First-principles data

cubic perovskite CaFeO3 (Pm-3m) was studied in rVV10+U, where its lowest optical phonon at the zone centre (negative if imaginary) equals 68.78 cm⁻¹.
infinite-layer CaCuO2 (uniaxial [110] strain of +1.5%, laterally clamped) was studied in HSE06, where its lowest optical phonon at the zone centre (negative if imaginary) equals 162.0 cm⁻¹.